Simulation summary

Crystal	Space group	System	Method	Remark	Result
InGaZnO4	P2/m	nearest-neighbor Al_Zn–V_Zn pair, ordered cation arrangement, net magnetization 1 μB (q = +2), 0 μB (q = +1)	r2SCAN	one charge is never the lowest (negative U)	mass-weighted displacement ΔQ between the charge states (+2/+1) 3.34 amu^½ Å; largest displacement of an atom between the charge states (+2/+1) 0.31 Å
an O vacancy near the interface of Si4O5N2 on Si(001)	-	4.7 Å into the amorphous Si4O5N2 from interface 1, at a site bonded to 2 Si	HSE06	one site in one model; the defect moves or rebonds away from this site; its rebonding leaves an atom further out short of a bond; this method missed its lab check; includes rebonding	mass-weighted displacement ΔQ between the charge states (+1/0) 13.4 amu^½ Å
GaN	-	nearest-neighbor As_N–N_i pair, total spin moment of 0 μB in the +3 charge state and 1 μB in the +2 charge state	HSE06	it has rearranged away from the named sites; one charge is never the lowest (negative U)	mass-weighted displacement ΔQ between the charge states (+3/+2) 12.68 amu^½ Å; largest displacement of an atom between the charge states (+3/+2) 0.97 Å
β-Si3N4	-	nearest-neighbor O_N–V_N pair, 3-fold Si-coordinated N site (mean distance 1.73 Å) and 3-fold Si-coordinated N site (mean distance 1.74 Å), total magnetic moment 0 μB for q = -2 and 1 μB for q = -3	HSE06	-	mass-weighted displacement ΔQ between the charge states (-2/-3) 2.44 amu^½ Å; largest displacement of an atom between the charge states (-2/-3) 0.28 Å
sapphire (Al2O3)	-	Mg_Al, total spin moment of 1 μB in the 0 charge state and 0 μB in the -1 charge state	HISS	-	mass-weighted displacement ΔQ between the charge states (0/-1) 1.72 amu^½ Å; largest displacement of an atom between the charge states (0/-1) 0.17 Å
tetragonal GeO2	-	Hg_Ge, total spin moment of 0 μB in the +2 charge state and 1 μB in the +1 charge state	DD-r²SCAN	-	mass-weighted displacement ΔQ between the charge states (+2/+1) 1.14 amu^½ Å; largest displacement of an atom between the charge states (+2/+1) 0.12 Å
interstitial O atom in the vicinity of the a-HfO2/a-In2O3 interface	-	a-HfO2 side, 3.0 Å from interface 2, nearest neighbors 3 Hf and 1 O (q = 0), 3 Hf (q = -2)	HSE06	one site in one model; one charge is only metastable; this method missed its lab check; includes rebonding	mass-weighted displacement ΔQ between the charge states (0/-1) 6.5 amu^½ Å
baddeleyite (ZrO2)	-	As_O, 3-fold Zr-coordinated O site, mean distance 2.09 Å, total magnetic moment 1 μB for q = +6 and 0 μB for q = +5, metastable configuration for q = +6	r2SCAN	it has rearranged away from the named sites; one charge is never the lowest (negative U); an unsure charge correction; one charge would lose its carrier to a band	mass-weighted displacement ΔQ between the charge states (+6/+5) 2.27 amu^½ Å; largest displacement of an atom between the charge states (+6/+5) 0.14 Å
H_i near the amorphous-SiO2/β-Ga2O3(-201) heterointerface	-	depth of 1.5 Å in amorphous SiO2 from interface 2, 1 O neighbor(s) in charge state +1, 1 Ga neighbor(s) in charge state -1	HSE06	one site in one model; this method missed its lab check; includes rebonding	mass-weighted displacement ΔQ between the charge states (+1/-1) 11.2 amu^½ Å
interstitial O near the interface of ZrO2/SiO2 on Si(001)	-	1.5 Å into the amorphous SiO2 from interface 3, the second interface of SiO2 with ZrO2, bonded to 1 O + 1 Si at charge 0, bonded to 2 Si at charge -2	HSE06	one site in one model; one charge is only metastable; not converged with the cell's size; this method missed its lab check; includes rebonding	mass-weighted displacement ΔQ between the charge states (0/-1) 6.9 amu^½ Å
AlN	-	nearest-neighbor Zn_Al–V_Al pair, net spin moment: 2 μB for charge -2, 1 μB for charge -3, metastable defect configuration for charge -3	DD-r²SCAN	the pair isn't bound at some charges	mass-weighted displacement ΔQ between the charge states (-2/-3) 1.14 amu^½ Å; largest displacement of an atom between the charge states (-2/-3) 0.12 Å
diamond-cubic Ge	Fd-3m	C on Ge's site next to N on Ge's site, net spin 1 μB at charge 0 and 0 μB at charge -1	HISS	-	mass-weighted displacement ΔQ between the charge states (0/-1) 1.65 amu^½ Å; largest displacement of an atom between the charge states (0/-1) 0.11 Å
rhombohedral perovskite LaAlO3	-	V_La, total spin moment of 1 μB in the -2 charge state and 0 μB in the -3 charge state	DD-r²SCAN	-	mass-weighted displacement ΔQ between the charge states (-2/-3) 4.05 amu^½ Å; largest displacement of an atom between the charge states (-2/-3) 0.22 Å
V_O defect in the interface region of GeO2 on Ge(110)	-	a-GeO2 side, 0.6 Å from interface 1, site with 2 Ge nearest neighbors	HSE06	one site in one model; one charge is only metastable; this method missed its lab check; includes rebonding	mass-weighted displacement ΔQ between the charge states (+2/0) 21.8 amu^½ Å
monoclinic HfO2	-	nearest-neighbor Ti_Hf–N_i pair, total spin moment of 1 μB in the 0 charge state and 0 μB in the -1 charge state	r2SCAN	one charge is never the lowest (negative U)	mass-weighted displacement ΔQ between the charge states (0/-1) 3.19 amu^½ Å; largest displacement of an atom between the charge states (0/-1) 0.30 Å
a Ga vacancy near the interface of SiO2 on GaN(1-100)	-	6.3 Å into the GaN from interface 1, at a site bonded to 4 N	HSE06	one site in one model; the defect moves or rebonds away from this site; this method missed its lab check; includes rebonding	mass-weighted displacement ΔQ between the charge states (+3/0) 12.3 amu^½ Å
tetragonal SrTiO3	I4/mcm	Ni on Ti's site, net spin 1 μB at charge -1 and 2 μB at charge -2	HISS	one charge is never the lowest (negative U); depends on the cell's size; may include a distortion of the host itself	mass-weighted displacement ΔQ between the charge states (-1/-2) 2.71 amu^½ Å; largest displacement of an atom between the charge states (-1/-2) 0.17 Å
α-quartz SiO2	-	nearest-neighbor S_O–Sn_Si pair, total spin moment of 0 μB in the 0 charge state and 1 μB in the -1 charge state	HSE06	-	mass-weighted displacement ΔQ between the charge states (0/-1) 6.37 amu^½ Å; largest displacement of an atom between the charge states (0/-1) 0.77 Å
S vacancy near the h-BN/monolayer MoS2 interface	-	1.5 Å into the 2D MoS2 monolayer from interface 2, 3 Mo nearest neighbours	HSE06+D3(BJ)	one site in one model; includes a wider rearrangement of the stack; not converged with the cell's size; this method missed its lab check	mass-weighted displacement ΔQ between the charge states (+1/0) 1.6 amu^½ Å
H_i near the SiO2/Si-strained Si0.5Ge0.5(001) interface	-	distance from interface 1 8.6 Å into Si0.5Ge0.5, charge +1 structure bonded to 1 Ge + 1 Si, charge -1 structure bonded to 1 Si	HSE06	one site in one model; one charge is only metastable; includes a wider rearrangement of the stack; this method missed its lab check; includes rebonding	mass-weighted displacement ΔQ between the charge states (0/-1) 23.4 amu^½ Å
ordered Hf0.5Zr0.5O2	Pc	nearest-neighbor Sc_Hf–V_O pair, O site, CN = 2 Hf + 1 Zr, ⟨d⟩ = 2.11 Å, M = 1 μB (q = 0) and 0 μB (q = -1), metastable geometry for q = -1	HSE06	-	mass-weighted displacement ΔQ between the charge states (0/-1) 2.34 amu^½ Å; largest displacement of an atom between the charge states (0/-1) 0.12 Å
diamond cubic Si	Fd-3m	N on Si's site next to Pt on Si's site, net spin 0 μB at charge +1 and 1 μB at charge 0	HISS	one charge is never the lowest (negative U)	mass-weighted displacement ΔQ between the charge states (+1/0) 1.73 amu^½ Å; largest displacement of an atom between the charge states (+1/0) 0.10 Å
4H-SiC	P63mc	nearest-neighbor Ge_Si–Mg_Si pair, on a hexagonal Si lattice site and a quasi-cubic Si lattice site, respectively, total spin moment 1 μB in the -1 charge state and 0 μB in the -2 charge state	DD-r²SCAN	the pair isn't bound at some charges	mass-weighted displacement ΔQ between the charge states (-1/-2) 0.85 amu^½ Å; largest displacement of an atom between the charge states (-1/-2) 0.07 Å
cassiterite (SnO2)	-	Rh_Sn, total spin moment of 1 μB in the 0 charge state and 0 μB in the -1 charge state	r2SCAN	-	mass-weighted displacement ΔQ between the charge states (0/-1) 0.96 amu^½ Å; largest displacement of an atom between the charge states (0/-1) 0.06 Å